Computed values

Within r2SCAN+rVV10, Zr2BiSb (space group P63/mmc) is found to have a density of electronic states at ε$_F$ of 0.37 per eV per atom.

Within r2SCAN meta-GGA, CaIrZn$_3$ (space group Cmcm, No. 63) is found to have a mean net atomic charge of Ca from Bader analysis of 1.38 e, a mean net atomic charge of Ir from Bader analysis of -1.13 e and a mean net atomic charge of Zn from Bader analysis of -0.08 e.

Within r2SCAN meta-GGA, Hf2CrPd (space group P4/mmm) is found to have a density of electronic states at ε$_F$ of 0.67 per eV per atom.

SrCu(SeO$_3$)$_2$ (space group C2/c, No. 15) was studied in r2SCAN meta-GGA, where its splitting between the top valence band and the next same-spin band equals 0.00 eV.

Within r2SCAN+rVV10, Hf$_3$Te$_4$S$_2$ (space group P3m1, No. 156) is found to have a Fermi-level density of states g(E$_F$) in the presence of SOC of 0.13 per eV per atom.

Within r2SCAN meta-GGA, Rb$_6$Ti$_2$O$_7$ (space group P2$_1$/c, No. 14) is found to have a V/N of 21.2 Å3/atom.

Within r2SCAN meta-GGA, PuNiP (space group P6$_3$/mmc, No. 194) is found to have a saturation magnetization of 1.13 T and a spin polarization at the Fermi level of 75 %.

Within r2SCAN meta-GGA, ThNi$_2$Zn (space group R-3m, No. 166) is found to have a Re ε$_r$ at 633 nm wavelength of -4.1 and an absorptive part ε$_2$ of the complex permittivity for 633 nm light of 24.